First-principles data

According to r²SCAN, MgNi4Si2 in I4/mcm has an orbital-resolved DOS at EF for Ni 3d (eV⁻¹ per Ni atom) of 0.47 and an orbital-resolved DOS at EF for Si 3p (eV⁻¹ per Si atom) of 0.34. At the r²SCAN level, CaCo2SiB in I4mm shows an orbital-resolved DOS at EF for Ca 3d (eV⁻¹ per Ca atom) of 0.28, an orbital-resolved DOS at EF for Co 3d (eV⁻¹ per Co atom) of 0.56, an orbital-resolved DOS at EF for Si 3p (eV⁻¹ per Si atom) of 0.33 and an orbital-resolved DOS at EF for B 2p (eV⁻¹ per B atom) of 0.18. At the r²SCAN level, CaMn4Ga8 in I4/mmm shows an orbital-resolved DOS at EF for Ca 3d (eV⁻¹ per Ca atom) of 0.26, an orbital-resolved DOS at EF for Mn 3d (eV⁻¹ per Mn atom) of 0.70, an orbital-resolved DOS at EF for Ga 4s (eV⁻¹ per Ga atom) of 0.051 and an orbital-resolved DOS at EF for Ga 4p (eV⁻¹ per Ga atom) of 0.20. At the r²SCAN level, ScCuZn in P-6m2 shows an orbital-resolved DOS at EF for Sc 3d (eV⁻¹ per Sc atom) of 0.90, an orbital-resolved DOS at EF for Cu 3d (eV⁻¹ per Cu atom) of 0.083 and an orbital-resolved DOS at EF for Zn 3d (eV⁻¹ per Zn atom) of 0.010. At the r²SCAN level, Sc2CuGa9 in P4/mmm shows an orbital-resolved DOS at EF for Sc 3d (eV⁻¹ per Sc atom) of 0.46, an orbital-resolved DOS at EF for Cu 3d (eV⁻¹ per Cu atom) of 0.11, an orbital-resolved DOS at EF for Ga 4s (eV⁻¹ per Ga atom) of 0.10 and an orbital-resolved DOS at EF for Ga 4p (eV⁻¹ per Ga atom) of 0.19. According to r²SCAN, NiRh2Sn4 in R-3m has an orbital-resolved DOS at EF for Ni 3d (eV⁻¹ per Ni atom) of 0.50, an orbital-resolved DOS at EF for Rh 4d (eV⁻¹ per Rh atom) of 0.46, an orbital-resolved DOS at EF for Sn 5s (eV⁻¹ per Sn atom) of 0.063 and an orbital-resolved DOS at EF for Sn 5p (eV⁻¹ per Sn atom) of 0.28. According to r²SCAN+rVV10, CuIrTe4 in C2/m has an orbital-resolved DOS at EF for Cu 3d (eV⁻¹ per Cu atom) of 0.13, an orbital-resolved DOS at EF for Ir 5d (eV⁻¹ per Ir atom) of 0.26, an orbital-resolved DOS at EF for Te 5s (eV⁻¹ per Te atom) of 0.019 and an orbital-resolved DOS at EF for Te 5p (eV⁻¹ per Te atom) of 0.42. At the r²SCAN level, Ca4TlPb3 in P4/mmm shows an orbital-resolved DOS at EF for Ca 3d (eV⁻¹ per Ca atom) of 0.23, an orbital-resolved DOS at EF for Tl 6s (eV⁻¹ per Tl atom) of 0.044, an orbital-resolved DOS at EF for Tl 6p (eV⁻¹ per Tl atom) of 0.46, an orbital-resolved DOS at EF for Pb 6s (eV⁻¹ per Pb atom) of 0.045 and an orbital-resolved DOS at EF for Pb 6p (eV⁻¹ per Pb atom) of 0.51. According to r²SCAN, Sr2Au7In2 in C2/m has an orbital-resolved DOS at EF for Sr 4d (eV⁻¹ per Sr atom) of 0.40, an orbital-resolved DOS at EF for Au 5d (eV⁻¹ per Au atom) of 0.069, an orbital-resolved DOS at EF for In 5s (eV⁻¹ per In atom) of 0.089 and an orbital-resolved DOS at EF for In 5p (eV⁻¹ per In atom) of 0.48. At the r²SCAN level, CaPd3Cu8 in P3m1 shows an orbital-resolved DOS at EF for Ca 3d (eV⁻¹ per Ca atom) of 0.29, an orbital-resolved DOS at EF for Pd 4d (eV⁻¹ per Pd atom) of 0.30 and an orbital-resolved DOS at EF for Cu 3d (eV⁻¹ per Cu atom) of 0.099. According to r²SCAN, FeCoZnGe in I-4m2 has an orbital-resolved DOS at EF for Fe 3d (eV⁻¹ per Fe atom) of 0.50, an orbital-resolved DOS at EF for Co 3d (eV⁻¹ per Co atom) of 0.70, an orbital-resolved DOS at EF for Zn 3d (eV⁻¹ per Zn atom) of 0.011, an orbital-resolved DOS at EF for Ge 4s (eV⁻¹ per Ge atom) of 0.022 and an orbital-resolved DOS at EF for Ge 4p (eV⁻¹ per Ge atom) of 0.15. At the r²SCAN level, Pd4Pt7In in P-1 shows an orbital-resolved DOS at EF for Pd 4d (eV⁻¹ per Pd atom) of 1.18, an orbital-resolved DOS at EF for Pt 5d (eV⁻¹ per Pt atom) of 1.41, an orbital-resolved DOS at EF for In 5s (eV⁻¹ per In atom) of 0.061 and an orbital-resolved DOS at EF for In 5p (eV⁻¹ per In atom) of 0.13. According to r²SCAN, SrZn2Al in Pnma has an orbital-resolved DOS at EF for Sr 4d (eV⁻¹ per Sr atom) of 0.60, an orbital-resolved DOS at EF for Zn 3d (eV⁻¹ per Zn atom) of 0.008 and an orbital-resolved DOS at EF for Al 3p (eV⁻¹ per Al atom) of 0.38. According to r²SCAN, Ba3AmTa2O9 in P-3m1 has an orbital-resolved DOS at EF for Ba 5d (eV⁻¹ per Ba atom) of 0.027, an orbital-resolved DOS at EF for Am 6d (eV⁻¹ per Am atom) of 0.040, an orbital-resolved DOS at EF for Am 5f (eV⁻¹ per Am atom) of 2.65, an orbital-resolved DOS at EF for Ta 5d (eV⁻¹ per Ta atom) of 0.11 and an orbital-resolved DOS at EF for O 2p (eV⁻¹ per O atom) of 0.019. According to r²SCAN, Sc6SbO12 in R-3 has an orbital-resolved DOS at EF for Sc 3d (eV⁻¹ per Sc atom) of 0.043, an orbital-resolved DOS at EF for Sb 5s (eV⁻¹ per Sb atom) of 0.003, an orbital-resolved DOS at EF for Sb 5p (eV⁻¹ per Sb atom) of 0.005 and an orbital-resolved DOS at EF for O 2p (eV⁻¹ per O atom) of 0.61. According to r²SCAN, HfZrNbAu in P4mm has an orbital-resolved DOS at EF for Hf 5d (eV⁻¹ per Hf atom) of 0.89, an orbital-resolved DOS at EF for Zr 4d (eV⁻¹ per Zr atom) of 0.94, an orbital-resolved DOS at EF for Nb 4d (eV⁻¹ per Nb atom) of 1.07 and an orbital-resolved DOS at EF for Au 5d (eV⁻¹ per Au atom) of 0.14.